* SnCs4GeS6 (Cm): r2SCAN+rVV10 bulk modulus K 18 GPa
* RuMnSrAs2 (I-4m2): r2SCAN meta-GGA bulk modulus K 74 GPa